Computed values

According to DFT-r2SCAN, tetragonal Rh<sub>3</sub>Pd [#123] has an interband ε2 (3 eV) of 14 and an interband ε2 (5 eV) of 3.7. According to DFT-r2SCAN, tetragonal ZrNb<sub>2</sub>Mn<sub>3</sub> [#123] has an interband ε2 (3 eV) of 16 and an interband ε2 (5 eV) of 11. At the DFT-r2SCAN level, orthorhombic Ti<sub>2</sub>PtAl [#71] shows an interband ε2 (3 eV) of 14 and an interband ε2 (5 eV) of 8.3. At the DFT-r2SCAN level, YCuIn [Pmma] shows an interband ε2 (3 eV) of 13 and an interband ε2 (5 eV) of 5.9. According to DFT-r2SCAN, orthorhombic YAu<sub>2</sub> [#63] has an interband ε2 (0.5 eV) of 65, an interband ε2 (0.75 eV) of 54, an interband ε2 (1 eV) of 43, an interband ε2 (1.25 eV) of 36, an interband ε2 (1.5 eV) of 26 and an interband ε2 (2 eV) of 10. At the DFT-r2SCAN level, orthorhombic MgIn<sub>2</sub>Ga<sub>4</sub> [#65] shows an interband ε2 (0.5 eV) of 143, an interband ε2 (0.75 eV) of 119, an interband ε2 (1 eV) of 87, an interband ε2 (1.25 eV) of 63, an interband ε2 (1.5 eV) of 44 and an interband ε2 (2 eV) of 22. According to DFT-r2SCAN, tetragonal Nb<sub>2</sub>V<sub>2</sub>GeSi [#99] has an interband ε2 (3 eV) of 20 and an interband ε2 (5 eV) of 8.2. According to DFT-r2SCAN, orthorhombic ZrRu<sub>6</sub>Al<sub>5</sub> [#71] has an interband ε2 (3 eV) of 12 and an interband ε2 (5 eV) of 9.2. According to DFT-r2SCAN, trigonal Mo<sub>2</sub>C [#164] has an interband ε2 (3 eV) of 21 and an interband ε2 (5 eV) of 10. According to DFT-r2SCAN, tetragonal BaPtGa<sub>6</sub> [#123] has an interband ε2 (0.5 eV) of 66, an interband ε2 (0.75 eV) of 53, an interband ε2 (1 eV) of 41, an interband ε2 (1.25 eV) of 30, an interband ε2 (1.5 eV) of 17 and an interband ε2 (2 eV) of 19. At the DFT-r2SCAN level, Ti5Sn [P-62m] shows an interband ε2 (0.5 eV) of 44, an interband ε2 (0.75 eV) of 40, an interband ε2 (1 eV) of 43, an interband ε2 (1.25 eV) of 36, an interband ε2 (1.5 eV) of 34 and an interband ε2 (2 eV) of 21. According to DFT-r2SCAN, tetragonal Mg<sub>2</sub>Ir<sub>3</sub>PtSn<sub>4</sub> [#115] has an interband ε2 (0.5 eV) of 52, an interband ε2 (0.75 eV) of 28, an interband ε2 (1 eV) of 27, an interband ε2 (1.25 eV) of 25, an interband ε2 (1.5 eV) of 22 and an interband ε2 (2 eV) of 23. According to DFT-r2SCAN, rhombohedral Ca<sub>3</sub>Ir<sub>7</sub>B<sub>2</sub> [#166] has an interband ε2 (3 eV) of 10 and an interband ε2 (5 eV) of 6.0. At the DFT-r2SCAN level, CaRh2Ge2 [P4/nmm] shows an interband ε2 (0.5 eV) of 87, an interband ε2 (0.75 eV) of 57, an interband ε2 (1 eV) of 34, an interband ε2 (1.25 eV) of 34, an interband ε2 (1.5 eV) of 23 and an interband ε2 (2 eV) of 12. According to DFT-r2SCAN, monoclinic Ba<sub>3</sub>Ga<sub>4</sub>Al<sub>2</sub> [#12] has an interband ε2 (3 eV) of 14 and an interband ε2 (5 eV) of 5.8. At the DFT-r2SCAN level, tetragonal CaPt<sub>7</sub>Bi<sub>2</sub>P<sub>2</sub> [#139] shows an interband ε2 (3 eV) of 13 and an interband ε2 (5 eV) of 6.3.